First-principles data

formula & case & theory & remark & result \\
\hline
O diffusion into the Pt(111) surface & O overlayer of areal density 10.6 nm⁻² (5 atoms per cell), most weakly held atom penetrating from its optimal site on the surface to its optimal site no more than 2.15 Å beneath it, remainder left adsorbed & rev-vdW-DF2 + harmonic transition-state theory & not checked against measurements; the layer reconstructs the surface, and other reconstructions may be lower & decadic logarithm of the 200 °C rate coefficient in s⁻¹ -5.8; decadic logarithm of the 300 °C rate coefficient in s⁻¹ -2.5; decadic logarithm of the 400 °C rate coefficient in s⁻¹ -0.2 \\
clean (110) surface of molybdenum & band of the wag of CH2 bonded to C and two Mo (mixed with the wag of CH2 bonded to C and three Mo; one mode per cell) at the reacting site after the step Et* → CH2=CH2* + H* (earlier: Et is adsorbed alone), A$_{cell}$ = 1.1 nm² & PBEsol & such values missed their lab check in r2SCAN+rVV10; the product may have lower forms & harmonic wavenumber 1000 cm⁻¹ \\